Task: estimate the DD-PBE0 on HSE06 geometries result for a Zn monovacancy next to a Sn dopant on a Ga site (V(Zn)–Sn(Ga)) in GaInO4Zn (space group P2/m) (Ga and Zn ordered in rows, charge 0, spin 1/2, about C1 symmetry, nucleus: Sn with 5 O at 1.95 to 2.05 Å, part of the defect, 4.84 Å from the atom with the most spin) (remark: this charge is never the stable one; the isotropic part lacks core polarization).
Answer: a_iso(¹¹⁹Sn) 4.90 MHz and axial hyperfine parameter b(¹¹⁹Sn) in A∥ = a + 2b -0.28 MHz

Q: What does HSE06 ΔSCF on r2SCAN+rVV10 geometries give for an N atom (in a molecule with no bond to the surface; bonded to 2 C; accepting an H bond from O) of intact adsorbed pyridine on α-cristobalite SiO2(101) with 4.9 single silanols per nm² (coverage 0.61 per nm²) (remark: not checked against measurements)?
A: The core-level N 1s binding-energy shift (relative to N bonded to 2 C in gaseous pyridine) is 0.47 eV.